Mg2YIn3 (Cmmm); PET-OMAD-S (machine-learned potential) (remark: without LO-TO splitting); top optical phonon 213 cm⁻¹
monoclinic Sr₆N₂OF₃ (C2/m); SevenNet-0 (machine-learned potential) (remark: without LO-TO splitting); top optical phonon 328 cm⁻¹
hexagonal CuTiGe (P6₃mc); PET-OMAD-S (machine-learned potential) (remark: without LO-TO splitting); top optical phonon 276 cm⁻¹
hexagonal Ca₂Cu₃Zn (P6₃/mmc); PBEsol (remark: without LO-TO splitting); top optical phonon 224 cm⁻¹
hexagonal YAlCO (P6₃mc); PBEsol (remark: without LO-TO splitting); top optical phonon 772 cm⁻¹
CsNaHgTe2 (I-4m2); SevenNet-l3i5 (machine-learned potential) (remark: without LO-TO splitting); top optical phonon 169 cm⁻¹
tetragonal Zr₂Nb₂Pd (I4/mmm); PBEsol (remark: without LO-TO splitting); top optical phonon 235 cm⁻¹
tetragonal Ta₂Mo (P4/nmm); EAM (force field) (remark: without LO-TO splitting); top optical phonon 194 cm⁻¹
tetragonal Zr₄CoPd (P4/mcc); PBEsol (remark: without LO-TO splitting); top optical phonon 230 cm⁻¹
monoclinic CdHg₂Zn₂Te₅ (C2); PBEsol (remark: without LO-TO splitting); top optical phonon 177 cm⁻¹
rhombohedral FeCo₃Ni₃ (R3m); MEAM (force field) (remark: without LO-TO splitting); top optical phonon 296 cm⁻¹
Ta2WGe6 (C222); PBEsol (remark: without LO-TO splitting); top optical phonon 259 cm⁻¹
monoclinic IrPtGe₂ (P2₁/m); PET-MAD-S 1.6 (machine-learned potential) (remark: without LO-TO splitting); top optical phonon 252 cm⁻¹
orthorhombic Cs₃H₂F (Immm); BLYP (remark: without LO-TO splitting); top optical phonon 573 cm⁻¹
ScZrZn2 (Fm-3m); PET-MAD-S 1.6 (machine-learned potential) (remark: without LO-TO splitting); top optical phonon 211 cm⁻¹
rhombohedral CaPd₄Ga₂Al (R3̄m); PET-MAD-S 1.6 (machine-learned potential) (remark: without LO-TO splitting); top optical phonon 374 cm⁻¹